First-principles data

Y₆PdZn₅ (space group Immm)
functional: DFT-r2SCAN
ħω_p (intraband, unscreened): 3.27 eV
unscreened plasma energy (minimum over polarisation directions): 3.05 eV
ħω of the lowest plasmon: 12.49 eV
Q_LSP (−ε′/ε″) at 633 nm: 0.01
opaque-surface solar absorptance α_sol: 46 %
luminous transmittance T_lum for a 10 nm thin film: 33 %